Simulation summary

Within r2SCAN, TaWTi3C5 (No. 160) (lattice parameters set to ZrWTi3C5 values) is found to have a theoretical energy gap of 0.00 eV.
Within r2SCAN, Ta2Nb4As3Bi3 (Cm) (-1.5% biaxial strain in the (100) plane) is found to have a theoretical energy gap of 0.00 eV.
Mo4S2Se5Te (No. 156) was studied in rev-vdW-DF2, where its theoretical energy gap equals 0.18 eV.
AgInCdSiSe4 (No. 82) was studied in HSE06, where its theoretical energy gap equals 1.04 eV.
MgCd3SSe3 (No. 156) ((0001) plane strained biaxially by -4.5%) was studied in PBEsol+D3(BJ), where its theoretical energy gap equals 0.72 eV.
Mg2SnO4 (Cmc21) was studied in PBEsol, where its theoretical energy gap equals 2.60 eV.
Within HSEsol+SOC, Ru2IrO6 (No. 164) ((0001) plane strained biaxially by +0.8%) is found to have a theoretical energy gap of 0.00 eV.
Within mBEEF, Cu3Ni2 (No. 164) is found to have a theoretical energy gap of 0.00 eV.
C12H8AuN5O3 (No. 5) was studied in HSE06+D3(BJ), where its theoretical energy gap equals 2.47 eV.
As measured, Mn (phase not stated) has a band gap of 0 eV (a metal, no gap). Mn (No. 223) was studied in OFR2, where its theoretical energy gap equals 0.00 eV.
Within rMS-RPBEl, NbIr2Al3 (No. 123) is found to have a theoretical energy gap of 0.00 eV.
Ge3Si3C2 (No. 25) was studied in WC, where its theoretical energy gap equals 0.00 eV.
TiMo4Cu (F-43m) was studied in HSE06, where its theoretical energy gap equals 0.00 eV.
Y6In3O2 (No. 139) ((001) plane strained biaxially by +1.6%) was studied in r2SCAN+D3(BJ)-ATM, where its theoretical energy gap equals 0.00 eV.
ScAu4As2 (No. 136) was studied in r2SCAN, where its theoretical energy gap equals 0.00 eV.
Within DD-r2SCANH, Ga2Ti2O7 (No. 12) is found to have a theoretical energy gap of 5.45 eV.
Within PBE0, CdHg3PbSe5 (No. 44) is found to have a theoretical energy gap of 1.12 eV.
Within mTASK, KNbO3 (No. 38) (under an applied pressure of 10 GPa) is found to have a theoretical energy gap of 2.90 eV.
C16H8Br8GaS4Se8 (C2/c) (+1% uniaxial strain along [001], other dimensions held) was studied in HISS, where its theoretical energy gap equals 0.00 eV.
When LuAgMo2O8 (scheelite-type, I41/a) at ambient pressure is measured, the band gap is 3.08 eV. Within HSE06, LuAgMo2O8 (P-3m1) (at 15 GPa) is found to have a theoretical energy gap of 4.18 eV.
Zn2Si2PSb2As (C2) was studied in HSE06, where its theoretical energy gap equals 1.10 eV.
BaPdZn3 (No. 221) (under an applied pressure of 4 GPa) was studied in HSEsol, where its theoretical energy gap equals 0.00 eV.
Within PBEsol, Mg5Ni3O8 (No. 166) (↑↑ spin arrangement) (remark: doubtful) is found to have a theoretical energy gap of 1.02 eV.
Experiment gives unstrained ScCuO2 (phase not stated) an optical gap of 3.3 eV. 2H-ScCuO2 (P63/mmc) (+4.5% shear strain between [11-20] and [1-100]) was studied in HSE06, where its theoretical energy gap equals 3.61 eV.